First-principles data

* AgW (Pm-3m), at 9 GPa: PBEsol (remark: without LO-TO splitting) highest zone-center phonon 173 cm-1
* Al₃As₇Ga₄ (R3): PET-MAD-S 1.6 (machine-learned potential) (remark: without LO-TO splitting) highest zone-center phonon 353 cm-1
* InYZn (C2/m): PET-OMAD-S (machine-learned potential) (remark: without LO-TO splitting) highest zone-center phonon 198 cm-1
* Al₆As₅N (R3): GFN1-xTB (tight binding) (remark: without LO-TO splitting) highest zone-center phonon 449 cm-1
* Hg₃Se₂Sn₂Te₃ (C2/m): PET-OMAD-S (machine-learned potential) (remark: without LO-TO splitting) highest zone-center phonon 126 cm-1
* TiNi5 (C2/m): PET-OMat-S (machine-learned potential) (remark: without LO-TO splitting) highest zone-center phonon 274 cm-1
* δ-O₅PV: r2SCAN (remark: without LO-TO splitting) highest zone-center phonon 1207 cm-1
* Ag₄Ge₂HgO₇ (Cc): MACE-MPA-0+D3(BJ) (machine-learned potential) (remark: without LO-TO splitting) highest zone-center phonon 679 cm-1
* AsAuC₂Hf₄ (P-6m2): PET-OMat-S (machine-learned potential) (remark: without LO-TO splitting) highest zone-center phonon 529 cm-1
* Mn2Co3Ge (P-3m1): MACE-MPA-0 (machine-learned potential) (remark: without LO-TO splitting) highest zone-center phonon 270 cm-1
* C₇H₆N₄S (P-1): rVV10 (remark: without LO-TO splitting) highest zone-center phonon 3056 cm-1
* AlFeO₃ (R3c): CHGNet 0.3.0 (machine-learned potential) (remark: not the ground state; without LO-TO splitting) highest zone-center phonon 685 cm-1
* Br₆MgTi (R-3): HSE06 (remark: without LO-TO splitting) highest zone-center phonon 268 cm-1
* Nb5Pd2 (I4/mmm): MACE-MPA-0 (machine-learned potential) (remark: without LO-TO splitting) highest zone-center phonon 208 cm-1
* As₂BiSn (R3m): rVV10 (remark: without LO-TO splitting) highest zone-center phonon 171 cm-1
* CoCu₄Ni₃ (P4mm): MACE-MPA-0 (machine-learned potential) (remark: without LO-TO splitting) highest zone-center phonon 257 cm-1
* CoPt5 (Amm2): EAM (force field) (remark: without LO-TO splitting) highest zone-center phonon 213 cm-1
* C8H8Br4 (P21/c), at 1.5 GPa: HSE06+D3(BJ) (remark: without LO-TO splitting) highest zone-center phonon 3162 cm-1
* Ga4AlAs5 (I-4), +0.5% biaxial strain in the (001) plane: r2SCAN (remark: without LO-TO splitting) highest zone-center phonon 350 cm-1
* MnPtNi2 (P4/mmm): LDA (remark: without LO-TO splitting) highest zone-center phonon 273 cm-1
* Cu₇Pt₂ (Immm): EAM (force field) (remark: without LO-TO splitting) highest zone-center phonon 262 cm-1
* CoGe₂OsY (I-4m2): MACE-MPA-0 (machine-learned potential) (remark: without LO-TO splitting) highest zone-center phonon 257 cm-1
* Cs2LuScSe4 (R-3m): PBEsol (remark: without LO-TO splitting) highest zone-center phonon 266 cm-1
* Co₈Pd₃ (C2/m): SevenNet-0 (machine-learned potential) (remark: without LO-TO splitting) highest zone-center phonon 227 cm-1